Computed values

According to DFT-LDA, AlIn4Sb5 (space group Cm) (remark: doubtful: the gap is so narrow that the bands may be crossed or inverted) has a calculated smallest direct gap of 0.021 eV.
According to SevenNet-l3i5 (machine-learned potential), Lu2GaAlO6 (space group Cm) has a formation energy of -2.91 eV/atom.